[revPBE] SnSi₃ (P-4m2, no. 115), ε_[110] = +0.75%, uniaxial: computed bandgap = 0.29 eV
[GW (G₀W₀@PBE)] zinc blende aluminum arsenide, ε_[111] = +1.5%, uniaxial: computed bandgap = 1.97 eV [lab value: unstrained AlAs (F-43m): band gap 2.17 eV (300 K, indirect)]